α-cristobalite SiO2 (101) slab, Si-CH3 coverage 4.9 nm⁻², etch step (*O)3Si(CH3) + HF(g) + NH3(g) → (*O)3SiF + CH4(g) + NH3(g) (HF replacing CH3, with NH3 as the proton's relay), 1.63 nm² cell | RPBE//r²SCAN+rVV10 (remark: not checked against measurements) | combined adsorption energy E_ads of both molecules in the pre-reaction complex (negative if favourable) -0.27 eV | reaction energy ΔE_r (free reactants → free products) -1.65 eV | energy of reaction from infinitely separated reactants to surface-bound products prior to desorption -1.36 eV | energy change on desorption of both gaseous product molecules -0.28 eV